Simulation summary

crystal	case	functional	remark	¹¹⁵In quadrupole coupling C_Q (eQV_zz/h) [MHz]	EFG asymmetry parameter η
In2O3 with an amorphous structure	In atom (bonded to 6 O at 2.11 to 2.35 Å) (the lower in coupling of 2 such), undefected host, quenched structure no. 5	r²SCAN	such values missed their lab check, which had only other elements; a learned potential made the glass	-126	0.67
amorphous indium zinc oxide with an atomic In:Zn ratio of 2:1	In atom (bonded to 5 O at 2.10 to 2.19 Å), undefected host, quenched structure no. 3	r²SCAN	such values missed their lab check, which had only other elements; a learned potential made the glass	-200	0.51